Simulation summary

Q: What does PBEsol on r2SCAN+rVV10 geometries give for a free-standing (100) film of 6 cation layers cut from polar orthorhombic (Pca21) Hf0.5Zr0.5O2 (polar axis c, Hf and Zr in alternate planes, 1×2 cell, bare, doped with 1 Zn for Hf and 1 O vacancy per 51 Å² cell, dopants in the outermost cation layer at the face with the lower vacuum level before doping) (remark: not checked against measurements)?
A: The E_sol (wurtzite ZnO consumed, monoclinic HfO2 released) is -0.148 eV per Zn and the doping-induced change in the work function difference between faces (initially higher vacuum-level face minus initially lower) is 0.01 eV.

Q: What does one-shot HSE06 on r2SCAN+rVV10 orbitals and geometries give for a free-standing (101)-oriented anatase TiO2 film (I41/amd, 6 cation layers thick) (unpassivated slab, 2×1 in-plane supercell, 1 Zn in place of Ti and 1 missing O per 39 Å², dopants in the second cation plane) (remark: not checked against measurements)?
A: The solution energy (taking up wurtzite ZnO and giving off rutile TiO2) is 1.579 eV per Zn.